Mo3 S4 Te4 Ti1 [P3m1], neutral Te vacancy (VTe) (site 1 of 4), cell size N_atoms = 36; PBE+D3(BJ); average outward relaxation of the first-neighbor shell around the defect 0.286 Å; maximum atomic displacement in the host lattice 1.373 Å